r2SCAN with a full core hole gives an O atom (of a hydroxyl; neighbours Zn at 2.12 Å (which has 4 O), In at 2.17 Å (5 O), In at 2.21 Å (6 O); H at 0.986 Å; 0.99 Å from the defect) at interstitial H (charge +1; as a hydroxyl; nearest metals In at 2.5 Å, Zn at 2.6 Å, In at 2.6 Å, Zn at 2.7 Å and Ga at 2.9 Å) in amorphous InGaZnO4 of low density (5.53 g/cm³) (1 eV broadening, energy scale calibrated to ZnO's measured peak) (remark: not checked against measurements; a learned potential made the glass; includes a lasting rearrangement of the glass) a peak cross-section of the O K-edge absorption (the only peak) of 1.30 Mb.